Calculated properties

According to r2SCAN0, KPF₆ (space group I4/m) has an E_form of -3.1 eV atom⁻¹. In the lab, KPF6 (phase not stated) shows a formation enthalpy of -2350.6 kJ/mol, or -3.0453 eV/atom.